Simulation summary

| Crystal | Symmetry | Case | Method | ħω_p (Drude) [eV] |
|---|---|---|---|---|
| hexagonal MgPtSn | P-62m | - | r²SCAN, from the optical spectrum | 5.16 |
| monoclinic Zr4Mo | C2/m | - | r²SCAN, from the optical spectrum | 3.92 |
| Sc3VO | P4/mmm | - | r²SCAN, from the optical spectrum | 1.39 |
| rhombohedral K3C4S | R-3m | - | r²SCAN+rVV10, from the optical spectrum | 2.35 |
| In3GaBi4 | P-43m | - | r²SCAN, from the optical spectrum | 3.41 |
| tetragonal K5TaO4 | P4/nbm | - | r²SCAN, from the optical spectrum | 2.15 |
| tetragonal La2BiO2 | I4/mmm | - | r²SCAN, from the optical spectrum | 4.14 |
| rhombohedral Na2Zn17 | R-3m | wavelength: 633, thickness: 10 | PBEsol, from the optical spectrum | 5.23 |
| cubic Rh3Ga3Ge4 | Im-3m | - | r²SCAN, from the optical spectrum | 3.45 |
| orthorhombic La2O2Te5 | Cmcm | - | r²SCAN, from the optical spectrum | 6.80 |
| rhombohedral MgWC2 | R-3m | - | r²SCAN, from the optical spectrum | 4.13 |
| rhombohedral K12MoO6 | R-3 | - | r²SCAN, from the optical spectrum | 1.96 |
| Ta3S4 | P63/m | - | r²SCAN, from the optical spectrum | 2.01 |
| tetragonal K2In2BiAs | P4mm | - | r²SCAN+rVV10, from the optical spectrum | 3.97 |
| orthorhombic Rh2Ir | Cmcm | - | r²SCAN, from the optical spectrum | 6.28 |
| Mo4O9F3 | R3 | wavelength: 555, thickness: 200 | r²SCAN, from the optical spectrum | 4.01 |
| orthorhombic CsCuScTe3 | Cmcm | - | r²SCAN, from the optical spectrum | 2.25 |
| trigonal Cs2Au3Br | P-3m1 | - | r²SCAN, from the optical spectrum | 4.54 |
| orthorhombic Na3SnBi2 | Imma | - | r²SCAN+rVV10, from the optical spectrum | 2.90 |
| orthorhombic K3PtAu3 | Cmcm | - | r²SCAN, from the optical spectrum | 2.86 |
| orthorhombic SiAs2Se4 | Pccm | - | r²SCAN, from the optical spectrum | 5.66 |
| hexagonal MgTi2WN4 | P6_3/mmc | - | r²SCAN, from the optical spectrum | 2.48 |
| hexagonal CaMg6Zn3 | P6_3mc | - | r²SCAN, from the optical spectrum | 4.19 |
| rhombohedral Zr2CN | R-3m | - | r²SCAN, from the optical spectrum | 6.55 |